Calculated properties

| Crystal | Case | Method | Remark | Arrhenius activation energy of the reaction from the adsorbed state (250 °C) [eV] | Log10 of the rate constant of the reaction from the adsorbed state in s⁻¹ (250 °C) | Log10 of the reverse rate constant in s⁻¹ (250 °C) | Log10 of the forward rate per site in s⁻¹, ignoring the reverse reaction (250 °C) |
|---|---|---|---|---|---|---|---|
| a-Si3N4 (F: 4.3 nm⁻², NH: 4.3 nm⁻²) | reaction N-H* + RuCp2 → N-Ru(C5H5)* + CpH (RuCp2 = bis(cyclopentadienyl)ruthenium), supercell area 1.16 nm², p_gas = 10 Pa | transition-state theory on optB88-vdW//r²SCAN+rVV10 | r2SCAN+rVV10 missed its lab check on sticking probabilities; a higher saddle may lie on the way; its edge-sharing tetrahedra may be unusually reactive; one patch of a glass that a learned potential made; the slab has a lower form | 2.24 | -8.7 | 4.9 | -14.5 |